According to r2SCAN+rVV10, the etch step (*O)3Si(OH) + HF(g) + H2O(g) → (*O)3SiF + H2O(g) + H2O(g) (HF replacing OH, with H2O as the proton's relay) on a-SiO$_2$ (1.4 free OH nm⁻²) (at the Si that starts bonded to O at 1.62, O at 1.63, O at 1.65 and O at 1.66 Å, whose 1.62 Å bond breaks, 1.45 nm² cell) (remark: one patch of a glass that a learned potential made; one site of one small amorphous model; the surface is metastable, as it has a lower form) has a zero-point contribution to the activation barrier measured from the adsorbed reactant of -0.01 eV, a zero-point vibrational energy (ZPVE) contribution to the transition state energy relative to isolated reactants of 0.19 eV, a zero-point contribution to the pre-reaction co-adsorption energy of the two molecules of 0.20 eV and a zero-point energy correction to the reaction energy from separated reactants to separated products of 0.02 eV.
According to optB88-vdW//rev-vdW-DF2, the reaction Si2H6* → 2 SiH3* on Co/Si-terminated CoSi(100) precovered with 3.2 Me-amd per nm² (1.56 nm² cell, Me-amd: N,N'-dimethylacetamidinate) (remark: the same calculation in rev-vdW-DF2 missed its lab check on clean surfaces' barriers; the layer has a lower arrangement that the search missed; the saddle has no imaginary mode on a rigid slab; the clean surface's cell may differ in width) has a coverage-induced shift of the transition-state energy from its clean-surface value, both relative to the gas phase of 1.05 eV.
At the HSE06 hybrid DFT level, an O vacancy with added 2 F near the interface of Si4O5N2 on Si(001) (4.7 Å into the amorphous Si4O5N2 from interface 1) (remark: one site in one model; its depth differs with its charge; not checked against measurements) shows a binding energy (positive if bound) relative to 2 separate atoms of interstitial F 4.7 Å into the amorphous Si4O5N2 (Fermi level at mid-gap of Si) of 5.52 eV and a binding energy (positive if bound) relative to 2 separate atoms of interstitial F 4.7 Å into the amorphous Si4O5N2 (Fermi level at the CBM of Si) of 4.40 eV.
At the PBE0-D3(BJ)/SMD//B3LYP-D4 level, the oxidation of the In–N bond in the InN cluster model InCl$_2$(H$_2$O)-NH$_2$ by Br$_2$ in aqueous solution (3 further explicit waters, etchant at 1 mol/L, multistep oxidation) (remark: this method missed its lab check; includes the metal's uptake of water; the metal may hold too few waters) shows a G(product complex) − G(separated reactants) at 25 °C of -32.8 kJ/mol.
According to HSE06 on r2SCAN geometries, an O atom (bonded to 3 Zn; 3.71 Å from the defect) at interstitial H (charge +1; as a hydroxyl; nearest metals Zn at 2.4 Å, Zn at 2.5 Å, Zn at 2.6 Å, Zn at 3.2 Å and Zn at 3.2 Å) in a-GaZnO (Ga:Zn = 1:2) (remark: such values missed their lab check; a learned potential made the glass) has a ¹⁷O quadrupole coupling C_Q (eQV_zz/h) of 3.81 MHz.
According to r2SCAN+rVV10, Ba-doped polar orthorhombic Hf$_{0.5}$Zr$_{0.5}$O$_2$ (Pca2₁) with Ba on 3.12% of cation sites and charge-compensating vacancies on 1.56% of O sites ((001) film at -1% biaxial strain, one quasi-random Zr16Hf15BaO63 cell, lowest unconstrained path found for polarization reversal in 32 formula units) (remark: not checked against measurements) has a ferroelectric switching barrier of 32.6 meV per formula unit.
According to r2SCAN+rVV10, a bilayer of GaSe-type Ga2SSe (S-Ga-Ga-Se from the bottom) on H-MoTe2 sliding from AbA BccB to AbA CaaC stacking (sites lettered from the bottom, anions in capitals, strained to a common lattice) (remark: not checked against measurements) has an interlayer binding energy (in AbA BccB stacking) of 17.71 meV/Å², a sliding barrier (out of AbA BccB stacking) of 19.89 meV per unit cell, a sliding barrier per area (out of AbA BccB stacking) of 1.772 meV/Å² and a sliding barrier (out of AbA CaaC stacking) of 10.02 meV per unit cell.
At the r2SCAN molecular dynamics level, the recoil ejection of F from the surface of fluorinated α-Al$_2$O$_3$ (0001) with terminal and bridging F coverages of 5.1 and 5.1 nm⁻² (kick along the outward normal to the F atom, which has 3 F-Al bonds to the surface and lies 2.33 Å below the highest atom, 1.37 nm² cell at 0 K) (remark: not checked against measurements) shows an E$_{th}$ for recoil ejection of 14.5 eV and a threshold recoil energy / frozen-atom removal energy of 1.83.
At the r2SCAN+rVV10 level, polar orthorhombic (Pca21) HfO2 with La on 6.25% of the cation sites and H on 3.12% of the anion sites (stress-free, one quasi-random Hf30La2O62H2 cell, uniform polarization reversal through the tetragonal structure) (remark: the tetragonal structure is distorted) shows a mean displacement of the anion sublattice relative to the cation sublattice of 0.545 Å and a path-averaged effective charge of an anion of -1.87 e.
At the optB88-vdW//rev-vdW-DF2 level, the fragmentation of adsorbed CH$_3$C(CH$_3$)NCHCH into CH$_3$C(CH$_3$)N and C$_2$H$_2$ adspecies on Al-terminated Ni$_2$Al$_3$(10$\bar{1}$1) (remark: not checked against measurements) shows a reaction energy for separately adsorbed reactants and products of -1.03 eV.
According to r2SCAN on HSE06 geometries, a S-for-O substitution in HfZrO$_4$ (hafnium zirconate) (space group Pc) (polar orthorhombic phase, Hf and Zr in alternate (001) planes, charge +1, spin 1/2, on the O site with 2 Hf and 1 Zr at a mean 2.11 Å, about C1 symmetry, nucleus: S with 2 Hf at 2.37 to 2.47 Å, 1 Zr at 2.50 Å and 2 O at 2.60 to 2.65 Å, part of the defect and with the most spin) (remark: this charge is never the stable one) has a ³³S NQCC of -33.5 MHz and a net spin within the atom's Voronoi cell of 0.610 electrons.
According to r2SCAN with semicore states, an O atom (bonded to 1 Ga and 3 Zn at 1.90 to 2.12 Å) in a-GaZnO (Ga:Zn = 1:5) (defect-free, quenched sample 5) (remark: such values missed their lab check; a learned potential made the glass) has a ¹⁷O quadrupole coupling C_Q (eQV_zz/h) of 3.41 MHz.